Calculated properties

r²SCAN gives Ra2ZnIrO6 (Fm-3m) a CBM effective mass of 1.90 m_e.